We ran DFT-r2SCAN on interstitially incorporated Sb in amorphous SiO2 (defect charge -1, energetically preferred site of each cell, arithmetic mean over cells) (remark: this method missed its lab check; a learned potential made the glass) and found that its distance from Sb to its nearest neighbor is 2.09 angstrom.

When the gas-phase ion-pair formation e⁻ + AlMe2(iPr) → AlMe2⁺ + iPr⁻ + e⁻ is calculated with CCSD(T)//ωB97X-D3(BJ) (remark: not checked against measurements), the thermodynamic energy threshold E_thr at 0 K is 9.50 eV.

When a Si atom (bonded to 4 O at 1.59 to 1.61 Å; 6.1 Å into the amorphous SiO2 from the interface) in a stack of relaxed-Si0.75Ge0.25(001)/SiO2 heterostructure is calculated with PBEsol ΔSCF on HSE06 geometries (remark: atoms' shifts narrowly missed their lab check; one small model of the interface; the alloy is an ordered stand-in; the frozen core made Si's shifts 12% too large in test molecules; includes this model's interface dipole), the Si 2p BE shift (reference: mean peak position inside the Si0.75Ge0.25) is 3.85 eV, the initial-state Si 2p binding-energy shift with respect to the average line position in the Si0.75Ge0.25 interior is 1.33 eV and the Si 2p final-state shift vs. the mean BE inside the Si0.75Ge0.25 layer is 2.52 eV.

When Tc on Si's site in 4H-SiC (space group P63mc) (on the hexagonal site of Si, net spin 1 μB at charge 0 and 0 μB at charge -1) is calculated with HISS, the mass-weighted lattice relaxation ΔQ between the 0 and -1 charge states is 0.60 amu^½ Å and the ΔR_max between charge states 0 and -1 is 0.06 angstrom.

We ran DFT-HSE06 on a magnesium divacancy (v_Mg–v_Mg) in MgO (space group Fm-3m) (charge -2, spin 1, about D2h symmetry, nucleus: Mg with 6 O at 2.01 to 2.16 Å, 2.04 Å from the atom with the most spin, mean of 4 alike) (remark: the isotropic part lacks core polarization) and found that its isotropic hyperfine constant a(²⁵Mg) is 1.56 MHz and its b(²⁵Mg) = (A∥ − a)/2 is -0.38 MHz.

When the elementary step *NH → *H + *N on the Al/Ir-terminated (110) surface of IrAl is calculated with rev-vdW-DF2, the N–H distance in the transition state, breaking bond is 1.52 angstrom, the ν_imag of the transition state (magnitude, slab frozen) is 1158 cm-1, the Bader charge on the adsorbate in the transition state (net) is -1.43 e and the ZPE(TS) − ZPE(reactant state) is -0.16 eV.

We ran r²SCAN + T-matrix and Boltzmann transport on fluorine incorporated on the arsenic sublattice (F_As) in zinc-blende AlAs (space group F-43m) (q = +2, F relaxed off-site, no electron–phonon scattering, defect density 1e20 cm⁻³) (remark: this method missed its lab check on dopants that give free carriers; the defect's scattering is probably a little low) and found that its average inverse phonon lifetime due to defects at 0.5 THz is 0.085 ns⁻¹, its average inverse phonon lifetime due to defects at 1 THz is 1.6 ns⁻¹, its average inverse phonon lifetime due to defects at 1.5 THz is 11 ns⁻¹, its average inverse phonon lifetime due to defects at 2 THz is 59 ns⁻¹, its average inverse phonon lifetime due to defects at 3 THz is 100 ns⁻¹ and its average inverse phonon lifetime due to defects at 4 THz is 120 ns⁻¹.

When the gold–vacancy pair (Au_Ta–v_Ta) in bcc Ta (most stable configuration on the diffusion path) is calculated with RPBE (remark: the same calculation in PBEsol missed its lab check), the relaxation volume is -9.6 Å^3.

We ran rev-vdW-DF2//r²SCAN+rVV10 on the reaction HfI4 → HfI3* + I* on bare Cu(111) (0.88 nm² cell) (remark: not checked against measurements) and found that its reaction energy to the adsorbed products, relative to the separated reactants is -2.12 eV.

We ran ωB97X-D3(BJ) on an intermediate of the gas-phase ligand exchange TaBr5 + AlH(CH3)2 → TaHBr4 + Al(CH3)2Br (singlet, with both the old and the new bonds) and found that its interatomic distance R(Ta-Br) for the bond cleaved during the reaction is 2.68 angstrom, its bond order (Mayer) of the Ta–Br bond broken on going from reactants to products is 0.61, its interatomic distance R(Al-H) for the bond cleaved during the reaction is 1.73 angstrom, its bond order (Mayer) of the Al–H bond broken on going from reactants to products is 0.34, its Ta–H distance (bond formed in the reaction) is 1.87 angstrom and its Mayer bond order (MBO) of the Ta–H bond created during the reaction is 0.55.

When silver in an interstitial position (Ag_i) in Si2ON2 (space group Cmc2_1) is calculated with DD-RSH-CAM (remark: this charge state isn't settled), the closest silver–silicon distance, charge state -3 is 2.50 angstrom.

When the gas-phase ion-pair formation e⁻ + SiH2(NH2)2 → SiH2(NH2)⁺ + NH2⁻ + e⁻ is calculated with CCSD(T)//ωB97X-D3(BJ) (remark: not checked against measurements), the thermodynamic energy threshold E_thr at 0 K is 10.50 eV.

We ran PBEsol with spin-orbit coupling on ML GeSe (structure type: SnS) (under -2% uniaxial strain along the armchair direction, zigzag lattice constant fixed, relaxed from a polar initial structure) (remark: not checked against measurements) and found that its theoretical band gap Eg is 0.76 eV.

We ran PBEsol on r²SCAN geometries on the coherent twin boundary on (111) in GaP (space group F-43m) (a rotation twin, under 2% compressive biaxial strain in the plane) (remark: not checked against measurements) and found that its fault energy per unit area is 7.6 mJ/m².

When the gas-phase dissociative ionization e⁻ + MoCp2H → MoCpH⁺ + Cp + 2 e⁻ is calculated with r²SCAN-D4//ωB97X-D3(BJ) (remark: not checked against measurements), the thermodynamic energy threshold E_thr at 0 K is 11.08 eV.

We ran PBEsol on r²SCAN geometries on dissolved Al in Ti2N (space group P42/mnm) (rich limits set by the pure elements or spontaneous vacancies, ignoring other compounds) (remark: the same calculation in r2SCAN missed its lab check) and found that its activation energy for Ti-vacancy-mediated diffusion at equilibrium under Ti-rich conditions, referenced to the most stable site is 6.20 eV and its Q (V_Ti mechanism, equilibrium, N-rich, from the most stable site) is 3.99 eV.